{"compound": "Ta₄HfB₆", "space_group": "Cmmm, #65", "method": "DFT (r2SCAN)", "average interband ε2 from 800 to 2500 nm": 39.7, "volume-normalized absorption cross-section of a small spherical particle in water, averaged over λ = 700–1350 nm [μm² per μm³]": 4.8, "volume-normalized absorption cross-section of a small spherical particle in water, averaged over λ = 400–700 nm [μm² per μm³]": 14.4}